Computed values

crystal  space group  system  method  remark  result
amorphous InGaO_x (In/Ga = 3/1)  -  O atom (neighbours Ga at 1.83 Å (which has 5 O), Ga at 1.99 Å (6 O), In at 2.14 Å (5 O), In at 2.36 Å (5 O); 2.85 Å from the defect) at an O vacancy (charge 0; the missing O was bonded to 4 In; nearest metals In at 1.7 Å, In at 2.3 Å, In at 2.6 Å, In at 2.7 Å and Ga at 2.9 Å)  r2SCAN  not checked against measurements; a learned potential made the glass; it may ionize in a larger cell; with the core hole its sign may differ  initial-state chemical shift of the O 1s binding energy from its mean in the defect-free film 0.32 eV; O 1s binding energy shift without final-state effects, relative to the same atom in the absence of the defect 0.31 eV
w-AlN  -  Ge_Al–Zn_Al complex, ground-state structure at each charge state q  r2SCAN  not checked against measurements  P_min (q = 0), lowest principal value of the elastic dipole tensor P_ij (P > 0 for expansion) 4.6 eV; P_2 (q = 0), elastic dipole tensor eigenvalue with P_1 ≤ P_2 ≤ P_3 (positive for expansion) 5.1 eV; P_1 in the 0 charge state (elastic dipole principal values ordered P_1 ≥ P_2 ≥ P_3, positive for dilatation of the crystal) 6.3 eV
OSiMe3- and OH-terminated amorphous SiO2 (2.1 and 2.1 per nm², respectively)  -  surface C atom (bonded to 3 H, and to O of the adsorbate; 1.0 Å below the adsorbate-free surface's top heavy atom) beside reacted O2 (turned into CH3O2 (with CH3 from the slab, on Si)), adsorbed at a surface density of 0.69 × 10¹⁴ per cm²  r2SCAN ΔSCF on r2SCAN+rVV10 geometries  its lab check passed, but had no case like this; one small patch, and a learned potential made the glass; the surface is metastable, as it has a lower form; other products may be lower  E_B(C 1s) (adsorbate-free surface E_vac = 0, calibrated to one experimental line) 291.28 eV
amorphous mixed oxide of indium, gallium and zinc in the atomic proportions 1:4:1  -  O atom (of a hydroxyl; neighbours Ga at 1.91 Å (which has 4 O), Zn at 2.19 Å (4 O), In at 2.37 Å (6 O); H at 0.989 Å; 0.99 Å from the defect) at interstitial H (charge +1; as a hydroxyl; nearest metals Ga at 2.3 Å, Zn at 2.3 Å, Ga at 2.4 Å, Ga at 2.5 Å and In at 2.8 Å)  LAK on r2SCAN geometries  such values missed their lab check; a learned potential made the glass  oxygen-17 quadrupolar coupling C_Q -4.94 MHz; η (EFG) 0.50
corundum (Al2O3)  -  Ir_Al defect, charge -2, spin 1, about C3 symmetry, nucleus: Al with 6 O at 1.78 to 2.00 Å, 3.63 Å from the atom with the most spin, mean of 3 alike  HSE06  this charge is never the stable one; the isotropic part lacks core polarization  aluminum-27 A-tensor principal value closest to zero 1.11 MHz; aluminum-27 A-tensor principal value ranked second by magnitude 1.64 MHz; ²⁷Al principal hyperfine constant A_ii (largest in magnitude) 2.62 MHz
bare a-InGaZnO4 surface  -  N atom (in C2H6N; bonded to 2 C, and to Ga of the surface) of the adsorbed product of the step Hf(NMe2)3* → Hf(NMe2)2* + NMe2* (earlier: Hf(NMe2)4 dissociates at its bond to NMe2), adsorbed at a surface density of 0.86 × 10¹⁴ per cm²  r2SCAN ΔSCF on r2SCAN+rVV10 geometries  its lab check passed, but had no case like this; one small patch, and a learned potential made the glass; the product may have lower forms  E_B(N 1s) (adsorbate-free surface E_vac = 0, calibrated to one experimental line) 403.50 eV
Si-Si oxidation in the Si(SiH3)F2-SiH3 silicon cluster model by H2O2(aq)  -  concerted (one-step) oxidation with 1 M etchant and no further explicit water molecules  LC-ωPBE-D3(BJ)/SMD//B3LYP-D4  this method missed its lab check; a closed shell was kept, though an open one is lower  effective activation Gibbs energy at 25 °C (maximum rise above the lowest preceding minimum, reactants included) 165.8 kJ/mol; log10(k_Eyring/s⁻¹) per bond at 25 °C with 1 mol/L etchant -16.3
RhCl(PF3)2 adsorbed on Rh(211) precovered with 4.5 Si per nm²  -  1.78 nm² cell  rev-vdW-DF2  a bond is so stretched that an adsorbate may be little more than its pieces; it may split as it lands  net adsorbate charge (Bader partitioning of the electron density) -0.64 e; ΔΦ (after minus before adsorption) 0.02 eV; upper end of the adsorbate's harmonic vibrational spectrum 851 cm^-1
clean Ru(0001) surface  -  band of the antisymmetric deformation of CH3 bonded to N (mixed with the umbrella of CH3 bonded to N; the lower in wavenumber of 2 such; 4 modes per cell) at the reacting site after the step Ta(NMe2)5 → Ta(NMe2)4* + NMe2*, simulation cell of 1.0 nm²  r2SCAN+rVV10  such values missed their lab check in r2SCAN+rVV10; the product may have lower forms  lowest harmonic frequency in the band 1369 cm^-1; harmonic frequency ω of the band's highest-frequency mode 1409 cm^-1
initially unpassivated palladium (111) surface with oxygen adsorbed to an areal density of 15.3 atoms/nm²  -  cell area 0.79 nm²  r2SCAN+rVV10  a rebuilt layer, which a real surface needn't reach; from a provisional projection; its electronic state is in doubt; r2SCAN+rVV10's magnetism here may be an artefact  average back-bond ICOHP to Pd before surface modification (bonds that stay intact, surface Pd that receives 1 added O) -0.87 eV; post-modification mean ICOHP of surviving Pd-Pd back bonds at surface Pd bonded to 1 added O -0.93 eV
bilayer of PtSSe (S-Pt-Se from the bottom) midway between AbC AbC and AbC BcA stacking  -  stacking written from the bottom layer up, anion sites capitalized  LDA  not checked against measurements  relative energy with respect to AbC AbC stacking 101.33 meV per unit cell; d_int (distance between the layers' facing atomic planes) 2.854 Å; out-of-plane potential difference (top minus bottom, in vacuum) 1116.8 mV
the transition state of the gas-phase abstraction Rh(EtCp)(chd) + CH3 → Rh(cyclo[C(CHCH3)CHCHCHCH])(chd) + CH4  -  doublet path; chd: 1,3-cyclohexadiene  ωB97X-D3(BJ)  -  r_C–H (breaking bond) 1.28 Å; C–H Mayer BO (bond being broken) 0.55; C-H distance (forming bond) 1.43 Å; Mayer bond order of the forming C-H bond 0.48
short-circuited W(110)/Pca2_1-ZrO2(001)/W(110) heterostructure  -  8 cation planes thick, bcc W strained to fit the film, abrupt single-domain model, polarization counted from cubic fluorite, with 1/2 O added and 1/2 H added for each outermost cation at its top interface, polarized toward the top interface, planes counted from the interface that the polarization points away from  r2SCAN+rVV10  not checked against measurements  local density of states at the Fermi energy in cation plane 7 0.0057 per eV per cation; local density of states at the Fermi energy in cation plane 8 0.079 per eV per cation
Ru2Al3  I4/mmm, No. 139  Sn diffusion by exchange with a vacancy, starting from Sn_Ru + V_Ru, lowest-energy pair with Sn moved to the Al site  RPBE on r2SCAN geometries  the same calculation in r2SCAN missed its lab check; an upper bound  E_a for diffusion at constant c_v 2.77 eV
pristine β-Mo2N(001)  -  etch step HF(g) → F (on 1 Mo) + H (on 1 N) (HF splitting its H-F bond, starting over Mo and N), cell area 1.44 nm²  r2SCAN+rVV10  its electronic state is in doubt; r2SCAN+rVV10's magnetism here may be an artefact; the surface is metastable, as it has a lower form  TS Bader partial charge on the reacting N atom -1.58 e; TS Bader partial charge on the reacting Mo atom 1.07 e; TS Bader partial charge on the reacting F atom -0.75 e; TS Bader partial charge on the reacting H atom 0.62 e
ClF3 adsorbed on fluorinated anatase TiO2(101), with 5.2 terminal F and 5.2 bridging F per nm²  -  coverage 0.86 per nm², intact  r2SCAN+rVV10  not checked against measurements  adsorption energy, defined as E(adsorbate/surface) − E(surface) − E(free adsorbate) -0.34 eV